[HSE06-D3(BJ)//r2SCAN+rVV10] α-cristobalite SiO₂(101) with 4.9 single Si-OH groups per nm², etch step (*NH)3SiF + HF(g) + HF(g) → (*NH)2SiF2 + *NH2 + HF(g) (HF breaking the Si-N back bond, with a second HF as the proton's relay; NH in place of three of the site's O neighbours), surface unit cell of 1.63 nm² (remark: r2SCAN+rVV10 missed its lab check on barriers; a higher saddle may lie on the way; the saddle covers only a later part of the step): activation energy Ea, referenced to the adsorbed state = 0.48 eV, TS energy relative to separated reactants = -0.56 eV